monoclinic Ba1 P3 (space group No. 14) | HSE06 | computed direct band gap: 2.231 eV | median energy of optical excitations: 4.847 eV
monoclinic Al3 Ga4 In3 P4 Sb6 (space group No. 8), at 3 GPa | MS1 | computed direct band gap: 0.419 eV
SbB3N4 (space group Cm) | ωB97X | computed direct band gap: 5.000 eV
tetragonal Cd1 Sn1 Te4 Zn2 (space group No. 82), -0.75% biaxial strain in the (001) plane | CAM-B3LYP | computed direct band gap: 4.096 eV